Calculated properties

With GGA-PBEsol, we obtain for Nb lattice sites left vacant at random in Al3Nb (niobium trialuminide) [I4/mmm] (tetragonal D022, Nb-site defect fraction 48%, equivalent to 12.0 in every 100 lattice sites) (remark: a cell changed shape, which a film might not allow) a typical nearest-neighbour Nb–Nb separation of 3.74 Å, a typical distance d(Nb–Al) to the closest Al atom of 2.69 Å and a typical nearest-neighbour Al–Al separation of 2.68 Å.